Formula & Space group & Case & Functional & Shortest distance from Re to the nearest Re [Å] & Shortest distance from Re to the nearest Rh [Å] & Shortest distance from Rh to the nearest Rh [Å] \\
\hline
Rh & Fm-3m & rhenium atoms randomly occupying rhodium lattice sites, 2.9 per 100 lattice sites & PBEsol & 2.68 & 2.62 & 2.63 \\